First-principles data

At the DFT-r2SCAN level, one O atom captured by the Mo monovacancy in Mo₃Si (trimolybdenum silicide) (No. 223) (O adjacent to 1 Si and 2 Mo) shows a minimum O-Si distance of 1.73 angstrom, a minimum O-Mo distance of 2.15 angstrom and an off-center displacement of O from the vacancy at the nearest ideal Mo site of 1.34 angstrom. At the ωB97M-V//ωB97X-D3(BJ) level, the gas-phase electron-impact dissociative ionization MgHCl + e⁻ → Cl⁺ + MgH + 2e⁻ (remark: not checked against measurements) shows a thermochemical reaction threshold ΔE(0 K) of 17.93 eV. At the CCSD(T)//ωB97X-D3(BJ) level, the gas-phase dissociative ionization e⁻ + AsOCl2 → AsCl2⁺ + O + 2 e⁻ (remark: not checked against measurements) shows a thermochemical reaction threshold ΔE(0 K) of 11.92 eV. According to optB88-vdW//rev-vdW-DF2, SiCl2OCH(CH3)2 adsorbed on Si/Ti-terminated C54-TiSi2(131) (axes a < b < c) (remark: the same calculation in rev-vdW-DF2 missed its lab check; some starts fell apart, so it may be short-lived) has a ΔEf (references: CH₄(g), H₂O(g), SiH₄(g), HCl(g), H₂(g)) of -3.02 eV. At the B3LYP-D4/C-PCM level, the second transition state for Ge–Si bond cleavage in GeH(SiH₃)(OH)-SiH₃ (SiGe cluster model) by HF in aqueous solution (3 further explicit waters, etchant at 1 mol/L, associative path; at this point: Ge-Si breaks and 2 H transfers) shows a Ge-Si bond distance (bond to the leaving group) of 3.773 angstrom and an imaginary frequency (absolute value) of 750 1/cm. According to r2SCAN on HSE06 geometries, B on Si's site next to Ge on Si's site in α-quartz SiO2 (P3221) (charge 0, spin 1/2, about C1 symmetry, nucleus: Si with 4 O at 1.61 to 1.62 Å, 3.92 Å from the atom with the most spin) (remark: the isotropic part lacks core polarization) has a ²⁹Si isotropic hf coupling (Axx + Ayy + Azz)/3 of 1.03 MHz and an axial component b of the ²⁹Si hyperfine tensor (A∥ = a + 2b) of -0.24 MHz. At the vdW-DF2 level, atomic O adsorbed on bare Pd(111) (coverage 0.95 per nm²) shows a shortest bond length between an O atom of the adsorbate and an Pd atom of the surface of 2.03 angstrom. At the BEEF-vdW on rescaled rev-vdW-DF2 geometries level, the Ti(0001) slab with a single Mg-for-Ti substitution at 4.5 Å depth (remark: the same calculation in rev-vdW-DF2 missed its lab check on pure metals; magnetic, but relaxed without spin) shows a substitution energy of Mg for Ti relative to bulk Mg and bulk Ti of 0.43 eV. At the one-shot HSE06 on r2SCAN+rVV10 orbitals and geometries level, an unsupported 8-cation-layer HfO₂ (1̄11) slab cleaved from the monoclinic P21/c phase (H₂O uptake: 4 per 44 Å² per face) (remark: not checked against measurements; some molecules are loosely bound and turn easily; sensitive to the arrangement of H; the k-mesh can miss a band edge) shows an Eea relative to the bulk conduction-band edge (mean of both sides) of 0.46 eV. At the r2SCAN+rVV10 level, the fluorinated rutile SnO₂(110) surface (4.7 terminal and 4.7 bridging F per nm²) after adsorption of 3.1 HF per nm² (1.29 nm² surface cell) (remark: a rebuilt layer, which a real surface needn't reach; sensitive to the slab's thickness) shows an initial mean Bader charge of surface F later bonded to 1 added H of -0.70 e and an avg. Bader partial charge, surface F carrying 1 added H, after modification of -0.73 e. According to CCSD(T)//ωB97X-D3(BJ), the gas-phase dissociation ZrCpCl → ZrCl + Cp (remark: not checked against measurements; a ground state's spin is unsure) has a D_0 of 5.22 eV. At the HSE06 on r2SCAN+rVV10 geometries level, antipolar orthorhombic (Pbca) HfO2 with Y on 18.8% of the cation sites and compensating vacancies on 4.69% of the O sites (stress-free, one quasi-random Hf26Y6O61 cell) (remark: not checked against measurements; a more distorted form of the stress-free antipolar phase is lower) shows a computed energy band gap (counting any defect levels) of 5.6 eV. According to LAK on r2SCAN geometries, an In atom (bonded to 5 O; 3.77 Å from the defect) at interstitial H (charge -1; as a hydroxyl; nearest metals Ga at 2.4 Å, In at 2.6 Å, In at 2.8 Å, Ga at 2.8 Å and In at 2.8 Å) in a-InGaZnO₄ at a low density of 5.53 g/cm³ (remark: such values missed their lab check, which had only other elements; a learned potential made the glass; the structure isn't a minimum in HSE06; metals trap two of the electrons, and in HSE06 such forms are almost never as stable as charge +1; includes a lasting rearrangement of the glass) has a C_Q (e²qQ/h) of ¹¹⁵In of -292 MHz. At the r2SCAN with spin–orbit coupling + Boltzmann transport with a constant mean free path level, YNi₂B₂C (yttrium nickel borocarbide) (No. 139) (r2SCAN-optimized geometry) (remark: the same calculation in r2SCAN missed its lab check) shows an ordinary Hall coefficient R0 at 295 K in a weak field parallel to a (negative for electron-like carriers) of -2.73 ×10⁻¹⁰ m³/C, a RH (ordinary, B → 0, B ∥ c, T = 295 K, negative if electron-like) of -2.12 ×10⁻¹⁰ m³/C and a direction-averaged ordinary low-field Hall coefficient RH at 295 K (negative for electrons) of -2.52 ×10⁻¹⁰ m³/C. At the r2SCAN+rVV10 level, monoclinic ZrO₂ (P21/c) alloyed with Ti at 6.25% of the metal sites (coherent with the (111) plane of the polar phase at +2% biaxial strain, in its own most stable orientation, one SQS supercell (Zr₃₀Ti₂O₆₄)) shows an effective coordination number of titanium of 6.1, an average bond length of Ti of 2.025 angstrom, an effective coordination number of zirconium of 6.7, an average bond length of Zr of 2.138 angstrom, an effective coordination number of oxygen of 3.4 and an average bond length of O of 2.127 angstrom. At the r2SCAN+rVV10 level, the reaction Ru(EtCp)2 → C14H17Ru* + H* (dissociative adsorption) on O(2×2)/Ru(0001) (θ = 0.25 ML, hcp hollow) (1.01 nm² surface cell) shows a TS bond length of the H–C bond that is cleaved of 1.65 angstrom and a lower bound on the size of the imaginary frequency along the reaction coordinate at the TS of 842 1/cm. According to DFT-r2SCAN, an O atom (bonded to 1 In and 3 Ga; 3.67 Å from the defect) at interstitial H (charge +1; as a hydroxyl; nearest metals Ga at 2.4 Å, Ga at 2.6 Å, In at 2.7 Å, Ga at 2.9 Å and Ga at 3.6 Å) in amorphous In-Ga oxide (In:Ga = 1:5) (remark: not checked against measurements; a learned potential made the glass; without the cell's charged background, about 0.2 eV higher per unit of positive charge; with the core hole its sign may differ) has an initial-state contribution to the O 1s binding energy shift from the average over O atoms in the defect-free film of -0.28 eV and an O 1s binding energy shift without final-state effects, relative to the same atom in the absence of the defect of 0.08 eV. According to DD-r2SCAN, a H–B defect pair (Hᵢ–B_Ga) in GaAs (gallium monoarsenide) (minimum-energy configuration at every charge state) has a minimum principal component of the elastic dipole tensor, charge state +1, Fermi level at the valence band maximum (positive for expansion) of -5.6 eV, an intermediate principal double-force moment of the defect (elastic dipole, positive = expansive), charge +1, Fermi level at the top of the valence band of -5.5 eV and a largest principal value of the elastic dipole tensor in charge state +1 with the Fermi level at the VBM (positive for lattice expansion) of -0.6 eV. According to r2SCAN+rVV10//rev-vdW-DF2, the reaction SiCl2CH3* → CH3* + SiCl2* on Si-terminated TaSi2(10-12) (remark: the same calculation in rev-vdW-DF2 missed its lab check) has a transition-state energy relative to the adsorbed reactant of 0.76 eV. According to r2SCAN+rVV10//rev-vdW-DF2, the reaction Rh(acac)(CO)* → Rh(CO)* + acac* on Rh(211) (acac: acetylacetonate) (remark: this method puts whole depositions too far uphill; the slab's lower magnetic state isn't used) has a ΔE of reaction with adsorbates at infinite separation of -0.19 eV. According to dielectric-dependent range-separated hybrid r2SCAN, Al adatom on free-standing monolayer 2H-MoTe₂ has a thermodynamically stable charge state with the Fermi level at mid-gap of 1 e, a most positive thermodynamically stable charge of 1 e and a smallest stable q (signed) of -1 e. According to a collision-limit estimate on ωB97M-V//PBE0-D3(BJ) with Lindemann falloff, the gas-phase reaction SiBrCl3 → SiBrCl2 + Cl (remark: not checked against measurements) has a common logarithm of an upper bound to k in s⁻¹ at 300 °C, N₂ bath gas at 100 Pa of -24.6. According to HSE06 ΔSCF, an O atom (bonded to 2 Si at 1.60 to 1.68 Å with an angle of 147°; 2.6 Å from the defect's centre; at the Si0.75Ge0.25/SiO2 interface at the channel's upper face) at interstitial H (charge +1; 0.9 Å into the Si0.75Ge0.25 from the Si0.75Ge0.25/SiO2 interface at the channel's upper face) in a stack of HfO₂/SiO₂ on Si₀.₇₅Ge₀.₂₅(001) pseudomorphically strained to Si (remark: atoms' shifts narrowly missed their lab check; one small model of the interface; the alloy is an ordered stand-in) has a change in the same atom's O 1s binding energy on introducing the defect of 0.97 eV. According to r2SCAN+rVV10//rev-vdW-DF2, bond scission in CHNH* yielding CNH* + H* on Si-terminated HfSi(210) (axes chosen so that b < c < a) (remark: not checked against measurements) has a ΔE of reaction with adsorbates at infinite separation of 0.44 eV.